[r2SCANh] zinc-blende aluminium phosphide, -2.4% biaxial strain in the (111) plane, other dimensions held: computed band gap = 2.22 eV; vs experiment: unstrained AlP (F-43m): band gap = 2.45 eV (300 K, indirect)